Computed values

TaW3S5Se3 (P3m1), neutral W vacancy (site 1 of 3), 36-atom cell
functional: vdW-DF-cx
density of states N(E) averaged over approximately E_F ± 0.4 eV: 0.355 states/eV per atom

La2ScPd4Sb3 (C222, orthorhombic), K_La defect, 1 of 6 replaced
functional: hybrid DFT (HSE06)
density of states N(E) averaged over approximately E_F ± 0.4 eV: 0.365 states/eV per atom

paramontroseite VO2 (Pnma), Zr substituting for V, 1 in 8
functional: r2SCAN+D3(BJ)-ATM
remark: doubtful: the cells may differ in a second way, such as a distortion that only some of them made, so their differences needn't come from the stated change
density of states N(E) averaged over approximately E_F ± 0.4 eV: 0.378 states/eV per atom
largest on-site spin moment: 1.048 μB

CsCl-type NiMn
functional: vdW-DF-cx
density of states N(E) averaged over approximately E_F ± 0.4 eV: 0.762 states/eV per atom
electron spin polarization in an energy window around E_F: -45.42 %
largest on-site spin moment: 3.563 μB

Ti2WCo9 (R3m, rhombohedral), Ti_Co^0 defect (site 1 of 3), 36-atom host supercell
functional: DFT (r2SCAN)
density of states N(E) averaged over approximately E_F ± 0.4 eV: 0.941 states/eV per atom

Np2Pt2In (P4/mbm, tetragonal)
functional: DFT (r2SCAN)
remark: not the ground state
density of states N(E) averaged over approximately E_F ± 0.4 eV: 0.954 states/eV per atom
electron spin polarization in an energy window around E_F: 43.29 %
largest on-site spin moment: 3.515 μB

NbW3MoC5 (P3m1), neutral C vacancy (site 3 of 5), 40-atom cell
functional: SG4
density of states N(E) averaged over approximately E_F ± 0.4 eV: 0.306 states/eV per atom

ScZrPd4Ga2 (P-6m2, hexagonal), Zr_i^0 defect, 32-atom host supercell
functional: MS1
density of states N(E) averaged over approximately E_F ± 0.4 eV: 0.475 states/eV per atom

VCrRh10 (Cm)
functional: hybrid DFT (HSE06)
density of states N(E) averaged over approximately E_F ± 0.4 eV: 0.809 states/eV per atom
energy of mixing ΔE_mix (reference states: CrRh5 and VRh5, both in space group P-62m): -5.211 meV/atom

TiRh2Ni (P4/mmm)
functional: DFT (r2SCAN)
density of states N(E) averaged over approximately E_F ± 0.4 eV: 0.843 states/eV per atom

Cr5MnRh6 (Cmmm, orthorhombic), Fe_Cr defect (site 3 of 3), 1 of 15 replaced
functional: DFT (PBEsol)
remark: not the ground state; doubtful
density of states N(E) averaged over approximately E_F ± 0.4 eV: 1.054 states/eV per atom
electron spin polarization in an energy window around E_F: -9.78 %
cell spin magnetic moment: 2.675 μB
largest on-site spin moment: 2.731 μB

MnAu12Ag3 (P4/mmm, tetragonal), In_Ag defect (site 1 of 2), 1 of 6 replaced
functional: SCAN+rVV10
density of states N(E) averaged over approximately E_F ± 0.4 eV: 0.292 states/eV per atom
electron spin polarization in an energy window around E_F: -5.30 %
cell spin magnetic moment: 9.226 μB
largest on-site spin moment: 4.278 μB

Mo6NiRh (Pm-3, cubic)
functional: optB88-vdW
density of states N(E) averaged over approximately E_F ± 0.4 eV: 1.179 states/eV per atom

Ni9Si2Sb (P4/mmm), neutral Sb vacancy, 48-atom cell
functional: hybrid DFT (HSE06)
density of states N(E) averaged over approximately E_F ± 0.4 eV: 0.477 states/eV per atom

Sr4Zn2AlSi5 (P-6m2, hexagonal)
functional: DFT (LDA)
density of states N(E) averaged over approximately E_F ± 0.4 eV: 0.398 states/eV per atom

TiTaC2 (I41/amd, tetragonal)
functional: optB88-vdW
density of states N(E) averaged over approximately E_F ± 0.4 eV: 0.291 states/eV per atom

Ca2SrFeO6 (I4/m, tetragonal)
functional: DFT (r2SCAN)
remark: doubtful
density of states N(E) averaged over approximately E_F ± 0.4 eV: 0.141 states/eV per atom
electron spin polarization in an energy window around E_F: -98.73 %

AgCu2Al4 (R-3m, rhombohedral), V_Cu^0 defect, 28-atom host supercell
functional: vdW-DF-cx
density of states N(E) averaged over approximately E_F ± 0.4 eV: 0.308 states/eV per atom

Pt5GaP (P4/mmm, tetragonal)
functional: hybrid DFT (HSE06)
density of states N(E) averaged over approximately E_F ± 0.4 eV: 0.129 states/eV per atom

TaTi2SnSe8 (P3m1)
functional: HISS
density of states N(E) averaged over approximately E_F ± 0.4 eV: 0.219 states/eV per atom

ordered Hf1.5Zr0.5BiP (P3m1, trigonal), Sb_Bi defect (next to 6 Hf), with 12.5% antimony
functional: DFT (PBEsol)
density of states N(E) averaged over approximately E_F ± 0.4 eV: 0.313 states/eV per atom

Nb2CuSn (P4/mmm, tetragonal), V_Sn^0 defect, 32-atom host supercell
functional: HISS
density of states N(E) averaged over approximately E_F ± 0.4 eV: 0.386 states/eV per atom

CaMo2O4 (Cmcm, orthorhombic)
functional: DFT (r2SCAN)
density of states N(E) averaged over approximately E_F ± 0.4 eV: 0.285 states/eV per atom

Ta4B3Sn (P63/mmc, hexagonal), V_B^0 defect (site 1 of 2), 48-atom host supercell
functional: DFT (PBEsol)
density of states N(E) averaged over approximately E_F ± 0.4 eV: 0.318 states/eV per atom